PBEsol on r2SCAN+rVV10 geometries gives (Mg, Sb) co-doped rutile TiO₂ with 4 Mg and 8 Sb on Ti sites in 12 formula units (lowest arrangement found, stress-free, space group P42/mnm, the ideal rutile cell's axes a ≤ b) (remark: not checked against measurements) an a-axis Born effective charge averaged over the Sb atoms of 4.79 e, an average Born effective charge of Sb along the b axis of 4.79 e, a mean Z*cc(Sb) of 5.11 e, an a-axis Born effective charge averaged over the Mg atoms of 2.13 e, an average Born effective charge of Mg along the b axis of 2.13 e and a mean Z*cc(Mg) of 2.33 e.